Ti2NiB3 [Pmmm], (111) surface, no spin by r2SCAN → electron work function 4.37 eV
(0 1 0) orthorhombic FeMnB surface [Cmcm, orthorhombic] by r2SCAN → electron work function 3.83 eV